rVV10 gives rhombohedral ordered Zr0.75Ti0.25Se2 [R-3m, #166] a Hill shear modulus of 13.82 GPa, an E_Hill of 36.49 GPa, a C11 of 100.2 GPa, a C12 of 23.71 GPa, a C13 of 12.58 GPa and a C33 of 39.56 GPa.
SevenNet-l3i5 (machine-learned potential) gives tetragonal TiMoRu [P4/nmm, #129] a Hill shear modulus of 45.42 GPa, an E_Hill of 127.4 GPa, a C11 of 278.9 GPa, a C12 of 202.7 GPa, a C13 of 195.3 GPa and a C33 of 227.0 GPa.
PBEsol predicts that AgBiOTe [P4/nmm] has a Hill shear modulus of 34.81 GPa, an E_Hill of 90.55 GPa, a C11 of 127.8 GPa, a C12 of 64.36 GPa, a C13 of 52.60 GPa and a C33 of 97.14 GPa.
MACE-MPA-0+D3(BJ) (machine-learned potential) gives rhombohedral BaCa2SeO6 [R-3, #148] a Hill shear modulus of 41.76 GPa, an E_Hill of 109.2 GPa, a C11 of 175.8 GPa, a C12 of 72.70 GPa, a C13 of 49.51 GPa and a C33 of 159.2 GPa.
PET-OMAD-S (machine-learned potential) gives Mg2CdC3N6 [C2/m] a Hill shear modulus of 28.82 GPa, an E_Hill of 78.74 GPa, a largest normal-mode wavenumber at the simulation cell's Brillouin-zone center of 2085 cm^-1, an energy of mixing ΔE_mix (reference states: MgCN2 and CdCN2, both in space group R-3m) of 0.940 meV/atom, a Poisson's ratio νH in the Hill approximation of 0.366 and a longitudinal sound speed in the polycrystalline material of 6.361 km/s.
LDA predicts that rhombohedral ordered GeTe0.25Se0.75 [R3m, #160] has a Hill shear modulus of 33.21 GPa, an E_Hill of 81.40 GPa, a C11 of 114.5 GPa, a C12 of 25.37 GPa, a C13 of 31.38 GPa and a C33 of 58.46 GPa.
MACE-MPA-0 (machine-learned potential) predicts that hexagonal BaSn3O4 [P-62c, #190] has a Hill shear modulus of 18.64 GPa, an E_Hill of 48.44 GPa, a C11 of 51.62 GPa, a C12 of 34.77 GPa, a C13 of 22.00 GPa and a C33 of 111.2 GPa.
PET-MAD-S 1.6 (machine-learned potential) gives trigonal InAl5P4Bi2 [P3m1, #156] a Hill shear modulus of 27.21 GPa, an E_Hill of 71.33 GPa, a C11 of 98.49 GPa, a C12 of 41.42 GPa, a C13 of 41.63 GPa and a C33 of 121.3 GPa.
PET-MAD-S 1.6 (machine-learned potential) predicts that rhombohedral YPd2Al [R-3m, #166] has a Hill shear modulus of 38.20 GPa, an E_Hill of 101.3 GPa, a C11 of 173.0 GPa, a C12 of 89.29 GPa, a C13 of 65.96 GPa and a C33 of 114.8 GPa.
PBEsol gives Cu2CdSnTe2S2 [Fmm2] a Hill shear modulus of 20.69 GPa, an E_Hill of 55.67 GPa, a largest normal-mode wavenumber at the simulation cell's Brillouin-zone center of 286.1 cm^-1, an energy of mixing ΔE_mix (reference states: Cu2CdSnTe4 and Cu2CdSnS4, both in space group I-42m) of 43.98 meV/atom, a Poisson's ratio νH in the Hill approximation of 0.346 and a longitudinal sound speed in the polycrystalline material of 3.931 km/s.
MACE-MPA-0 (machine-learned potential) gives orthorhombic Ru5Rh3 [Amm2, #38] a Hill shear modulus of 183.6 GPa, an E_Hill of 466.8 GPa, a Poisson's ratio νH in the Hill approximation of 0.271, a longitudinal sound speed in the polycrystalline material of 6.931 km/s, an isotropic aggregate VS of 3.884 km/s and a Debye characteristic temperature from elastic data of 535.5 K.
PET-MAD-S 1.6 (machine-learned potential) gives tetragonal Mg2Y2HgAu3 [I4mm, #107] a Hill shear modulus of 24.80 GPa, an E_Hill of 66.21 GPa, a C11 of 105.0 GPa, a C12 of 27.55 GPa, a C13 of 59.68 GPa and a C33 of 108.2 GPa.